DFT results

According to r²SCAN, As2KNbO8 in P2_1/c has a shear modulus of 17 GPa and a Young's modulus of 42 GPa.
According to Boltzmann equation in r2SCAN, half-Heusler HfNiSn has a wave-like tunneling fraction of the lattice thermal conductivity at 300 K from the Boltzmann transport equation with r2SCAN of 0.41 %, a ratio of maximum to minimum directional lattice thermal conductivity at 300 K from the Boltzmann transport equation with the r2SCAN functional of 1.00, a minimum over directions of the lattice thermal conductivity κl at 300 K from r2SCAN Boltzmann transport of 19.07 W m-1 K-1, an average phonon linewidth-to-frequency ratio at 300 K from the Boltzmann transport equation with r2SCAN of 0.53 % and a κl,avg (300 K, phonon BTE, r2SCAN) of 19.07 W m-1 K-1. Experimentally, it has a thermal conductivity of 6.7 W/(m K) (half-Heusler, 298 K).
At the r2SCAN+U level, Mg30MnCrO32 in P4/mmm (remark: without scattering by spins) shows a BTE-calculated LTC along the a axis at 300 K using r2SCAN+U of 24.27 W m-1 K-1, a lattice thermal conductivity along the b axis at 300 K (BTE, r2SCAN+U) of 24.27 W m-1 K-1, a r²SCAN+U Boltzmann transport lattice thermal conductivity κ_lat along [001] at 300 K of 21.68 W m-1 K-1, a phonon thermal conductivity κph in the direction where it is highest, from the Boltzmann equation with r2SCAN+U at 300 K of 24.27 W m-1 K-1 and a κl,avg (300 K, isotopically pure, BTE, r²SCAN+U) of 24.15 W m-1 K-1.
At the Boltzmann equation in the hybrid HSE06 level, O6SrTeV in P312 (remark: without scattering by spins) shows a highest-to-lowest directional ratio of lattice thermal conductivity κl at 300 K obtained by solving the BTE with HSE06 of 1.55, a lattice thermal conductivity along the least conductive direction at 300 K (BTE, HSE06) of 2.53 W m-1 K-1 and a HSE06 lattice thermal conductivity κ_lat at 300 K, averaged over x, y and z of 3.45 W m-1 K-1.